DFT results

TiGaSi (Cmcm) by HSE06 -> density of states within about 0.2 eV of the Fermi energy 0.340 states/eV per atom
intermetallic MoRh (P6̄m2) by HSE06 -> density of states within about 0.2 eV of the Fermi energy 0.707 states/eV per atom, average vF 5.854 10⁵ m/s
V4C2SSe (P-6m2) by HSE03+SOC -> density of states within about 0.2 eV of the Fermi energy 0.216 states/eV per atom
inverse Heusler Mn2RuSn (F-43m), -1.5% biaxial strain in the (111) plane, other dimensions held by HISS -> density of states within about 0.2 eV of the Fermi energy 0.281 states/eV per atom, spin polarisation near the Fermi level 43.63 %, maximum local spin moment 4.269 Bohr magnetons
Cu6In2N (Fm-3m), on the lattice of Ni6In2N by AM05 -> density of states within about 0.2 eV of the Fermi energy 0.474 states/eV per atom
Zr₂Nb₄C₃ (zirconium niobium carbide) (P3̄m1) by r2SCAN -> density of states within about 0.2 eV of the Fermi energy 0.766 states/eV per atom
TiRu₂CN₂ (Cm) by rev-vdW-DF2 -> density of states within about 0.2 eV of the Fermi energy 0.553 states/eV per atom
intermetallic ZrZnGa₂ (P4/mmm), at 1.5 GPa by r2SCAN -> density of states within about 0.2 eV of the Fermi energy 0.217 states/eV per atom, average vF 9.898 10⁵ m/s
TiSi2-type titanium digermanide, -1% uniaxial strain along [001] by r2SCAN -> density of states within about 0.2 eV of the Fermi energy 0.324 states/eV per atom, total energy per atom referenced to zero strain 1.408 meV/atom, uniaxial stress (+ tensile, − compressive) -3.121 GPa
Co3Si (P63/mmc), +2% biaxial strain in the (10-10) plane by HISS -> density of states within about 0.2 eV of the Fermi energy 0.448 states/eV per atom, total energy per atom referenced to zero strain 13.80 meV/atom, average in-plane stress (tensile positive) 10.89 GPa
intermetallic W₃Ag (Cmmm) by LDA -> density of states within about 0.2 eV of the Fermi energy 0.588 states/eV per atom, average vF 5.721 10⁵ m/s
LaRu₂RhB₂ (lanthanum ruthenium rhodium boride) (Cmmm), on the lattice of YRu2RhB2 by HSE06 -> density of states within about 0.2 eV of the Fermi energy 0.286 states/eV per atom
L12 MnNi₃ (Pm3̄m) by PBEsol -> density of states within about 0.2 eV of the Fermi energy 1.125 states/eV per atom, average vF 2.224 10⁵ m/s, spin polarisation near the Fermi level 13.79 %, maximum local spin moment 3.049 Bohr magnetons; vs experiment: ordered moment = 3.2 μB (for Mn, ordered alloy)
intermetallic Ca₂Au (I4/mmm) by HSE06 (remark: doubtful) -> density of states within about 0.2 eV of the Fermi energy 0.596 states/eV per atom, average vF 5.973 10⁵ m/s
Ba₂CoSi (barium cobalt silicide) (R3m) by PBEsol -> density of states within about 0.2 eV of the Fermi energy 1.177 states/eV per atom, average vF 2.195 10⁵ m/s, G_VRH 6.09 GPa, Young's modulus (Voigt–Reuss–Hill average) 16.59 GPa, C11 52.36 GPa, C12 26.97 GPa
intermetallic TaFeRh₂ (P4/mmm) by LDA -> density of states within about 0.2 eV of the Fermi energy 0.875 states/eV per atom, average vF 3.692 10⁵ m/s, spin polarisation near the Fermi level -17.31 %, maximum local spin moment 1.412 Bohr magnetons
intermetallic SrLa₃Zn₂ (P4/mmm) by PBEsol -> density of states within about 0.2 eV of the Fermi energy 1.248 states/eV per atom, G_VRH 18.71 GPa, Young's modulus (Voigt–Reuss–Hill average) 46.89 GPa, C11 57.29 GPa, C12 23.90 GPa, C13 21.89 GPa
intermetallic CuAl₇ (P4/mmm), on the lattice of AgAl7 by r2SCAN (remark: doubtful) -> density of states within about 0.2 eV of the Fermi energy 0.343 states/eV per atom
Sn₂GeSi₅ (P3m1) by r2SCAN -> density of states within about 0.2 eV of the Fermi energy 0.058 states/eV per atom
intermetallic InAuNiSn (P3m1), +0.75% biaxial strain in the (11-20) plane by optB88-vdW -> density of states within about 0.2 eV of the Fermi energy 0.565 states/eV per atom, average vF 6.979 10⁵ m/s, average in-plane stress (tensile positive) 0.775 GPa
AgB (silver boride) (I4/mmm) by rev-vdW-DF2 -> density of states within about 0.2 eV of the Fermi energy 0.277 states/eV per atom, average vF 8.433 10⁵ m/s
2H-tantalum disulfide, -1.5% biaxial strain in the (0001) plane by HSEsol -> density of states within about 0.2 eV of the Fermi energy 0.601 states/eV per atom
intermetallic NbW₂Pd₃ (P4/mmm) by rev-vdW-DF2 -> density of states within about 0.2 eV of the Fermi energy 0.667 states/eV per atom
CoTeI (Pmmn), at 1 GPa by optB88-vdW -> density of states within about 0.2 eV of the Fermi energy 0.474 states/eV per atom
intermetallic TaZrWMo (P4mm) by HSE06 -> density of states within about 0.2 eV of the Fermi energy 0.979 states/eV per atom, average vF 5.602 10⁵ m/s
Ca2RhCuGa (Imm2), at 2 GPa by LDA (VWN) -> density of states within about 0.2 eV of the Fermi energy 0.506 states/eV per atom
Fe5NiGa2 (I4/mmm) by optB86b-vdW -> density of states within about 0.2 eV of the Fermi energy 0.720 states/eV per atom, spin polarisation near the Fermi level -50.03 %, maximum local spin moment 2.389 Bohr magnetons
intermetallic NbFe₂ (I4/mmm) by r2SCAN -> density of states within about 0.2 eV of the Fermi energy 0.566 states/eV per atom, average vF 4.362 10⁵ m/s, spin polarisation near the Fermi level -4.12 %, maximum local spin moment 2.415 Bohr magnetons
V₂WMoSi₄ (vanadium tungsten molybdenum silicide) (Pmm2) by TPSS -> density of states within about 0.2 eV of the Fermi energy 0.679 states/eV per atom
MgHgS₂ (magnesium mercury sulfide) (Pmmn) by PBEsol -> density of states within about 0.2 eV of the Fermi energy 0.113 states/eV per atom
TaAlN (P4/nmm) by TPSS -> density of states within about 0.2 eV of the Fermi energy 0.364 states/eV per atom
Co₄Al₃Ge (cobalt aluminum germanide) (P4/mmm), -1% biaxial strain in the (001) plane by PBEsol+SOC -> density of states within about 0.2 eV of the Fermi energy 0.503 states/eV per atom, maximum local spin moment 0.518 Bohr magnetons, largest magnitude of the atomic orbital moment μL 0.017 Bohr magnetons